compound  symmetry  functional  energy measured from that of the C2/m ordering with an unlike-pair fraction of 71% [meV/atom]
orthorhombic YScInN3  Imm2, No. 44  PBEsol  -13.89